First-principles data

compound  space group  case  theory  remark  local p-channel spin population (PAW-sphere projection) [electrons]
alpha-Al2O3  R-3c  Ir on Al's site, charge +2, spin 1, about C1 symmetry, nucleus: O with 3 Al at 1.91 to 2.12 Å and 1 Ir at 1.96 Å, 1.96 Å from the atom with the most spin  DFT-HSE06  -  0.048
beta-Si3N4  P63/m  Si on N's site next to Ti on Si's site, charge +2, spin 3/2, on the N site with 3 Si at a mean 1.74 Å, about Cs symmetry, nucleus: N with 3 Si at 1.74 to 1.76 Å and 1 Ti at 2.75 Å, 2.75 Å from the atom with the most spin, mean of 2 alike  DFT-HSE06  the ground state is unsure  0.016
monoclinic ZrO2  -  Al replacing Zr complexed with F at an interstitial site (Al_Zr–F_i), charge -1, spin 1/2, about C1 symmetry, nucleus: O with 3 Zr at 2.05 to 2.11 Å, 4.6 Å from the atom with the most spin  DFT-HSE06  this charge is never the stable one  0.014
B4 ZnO  -  Na replacing Zn complexed with Na replacing Zn (NaZn–NaZn), charge -1, spin 1/2, about Cs symmetry, nucleus: O with 3 Zn at 1.92 to 1.93 Å and 1 Na at 2.19 Å, 3.3 Å from the atom with the most spin  DFT-HSE06  -  0.023
monoclinic Ga2O3  -  Be replacing Ga complexed with C replacing O (BeGa–CO), charge 0, spin 1/2, on the Ga site with 4 O at a mean 1.84 Å and the O site with 3 Ga at a mean 1.87 Å, about C1 symmetry, nucleus: O with 1 Be at 1.67 Å and 3 Ga at 2.00 to 2.09 Å, 2.8 Å from the atom with the most spin  DFT-HSE06  this charge is never the stable one  0.019
wurtzite AlN  -  Ga replacing Al complexed with a N vacancy (GaAl–VN), charge +2, spin 1/2, about Cs symmetry, nucleus: N with 3 Al at 1.88 to 1.91 Å and 1 Ga at 1.90 Å, 1.9 Å from the atom with the most spin  DFT-HSE06  -  0.032
polar orthorhombic HfO2  Pca2_1  N replacing O complexed with N replacing O (NO–NO), charge +1, spin 1/2, on the O site with 3 Hf at a mean 2.10 Å and the O site with 3 Hf at a mean 2.10 Å, about C1 symmetry, nucleus: N with 1 N at 1.37 Å and 2 Hf at 2.05 to 2.16 Å, part of the defect and with the most spin  DFT-HSE06  the electron may be partly the host's own  0.368
quartz (SiO2)  P3_221  C replacing O complexed with K at an interstitial site (C_O–K_i), charge +1, spin 1, about C1 symmetry, nucleus: O with 2 Si at 1.62 to 1.63 Å and 1 K at 3.21 Å, 2.74 Å from the atom with the most spin  DFT-HSE06  -  0.018
4H-SiC  P6_3mc  S replacing C complexed with O at an interstitial site (S_C–O_i), 4H polytype, charge +1, spin 1/2, on the quasi-cubic site of C, about C1 symmetry, nucleus: O with 3 Si at 1.67 to 1.78 Å, part of the defect, 2.1 Å from the atom with the most spin  DFT-HSE06  this charge is never the stable one  0.093
alpha-quartz GeO2  P3121  Hf on Ge's site next to a vacancy of O, charge +1, spin 1/2, about C1 symmetry, nucleus: O with 2 Ge at 1.74 to 1.77 Å, 1.77 Å from the atom with the most spin  DFT-HSE06  this charge is never the stable one  0.055
A-La2O3  -  Ni replacing La (NiLa), charge +1, spin 2, about Cs symmetry, nucleus: O with 1 Ni at 1.86 Å and 3 La at 2.52 to 2.67 Å, 1.86 Å from the atom with the most spin, mean of 2 alike  DFT-HSE06  a lower, rearranged state exists  0.233
zircon-type HfSiO4  -  P replacing Si complexed with Y replacing Hf (PSi–YHf), charge +1, spin 1/2, about Cs symmetry, nucleus: O with 1 Si at 1.63 Å and 2 Hf at 2.13 to 2.26 Å, 2.7 Å from the atom with the most spin, mean of 2 alike  DFT-HSE06  -  0.037
MgO  Fm-3m  Ti replacing Mg complexed with a Mg vacancy (TiMg–VMg), charge -2, spin 1, about C2v symmetry, nucleus: O with 4 Mg at 1.98 to 2.06 Å and 1 Ti at 2.09 Å, 2.09 Å from the atom with the most spin, mean of 2 alike  DFT-HSE06  -  0.005
rutile (TiO2)  -  Ga replacing Ti complexed with an O vacancy (GaTi–VO), charge +2, spin 1/2, about C1 symmetry, nucleus: O with 3 Ti at 1.90 to 2.01 Å, 2.77 Å from the atom with the most spin, mean of 2 alike  DFT-HSE06  -  0.019
C  Fd-3m  substitutional Be complexed with substitutional S (BeC–SC), charge -1, spin 1/2, about Cs symmetry, nucleus: Be with 3 C at 1.61 Å and 1 S at 1.76 Å, part of the defect, 1.76 Å from the atom with the most spin  DFT-HSE06  -  -0.006
wurtzite GaN  P6_3mc  Pt replacing Ga (PtGa), charge +2, spin 1/2, about Cs symmetry, nucleus: N with 3 Ga at 1.97 to 2.02 Å and 1 Pt at 1.98 Å, 1.98 Å from the atom with the most spin, mean of 2 alike  DFT-HSE06  -  0.131
HfZrO4  Pc  C replacing O complexed with Si replacing Hf (CO–SiHf), polar orthorhombic phase, Hf and Zr in alternate (001) planes, charge +1, spin 1/2, on the O site with 2 Hf and 1 Zr at a mean 2.11 Å, about C1 symmetry, nucleus: O with 2 Zr at 2.02 to 2.16 Å and 1 Hf at 2.08 Å, 2.78 Å from the atom with the most spin  DFT-HSE06  -  0.017
cubic Y2O3  Ia-3  Ge replacing Y complexed with the O self-interstitial (Ge_Y–O_i), charge 0, spin 1/2, on the Y site with 6 O at a mean 2.28 Å, about C1 symmetry, nucleus: O with 4 Y at 2.23 to 2.42 Å and 1 O at 2.53 Å, 2.53 Å from the atom with the most spin  DFT-HSE06  this charge is never the stable one  0.049
rutile SnO2  -  Os replacing Sn (OsSn), charge +1, spin 3/2, about D2h symmetry, nucleus: O with 1 Os at 1.96 Å and 2 Sn at 2.11 to 2.13 Å, 1.96 Å from the atom with the most spin, mean of 4 alike  DFT-HSE06  -  0.077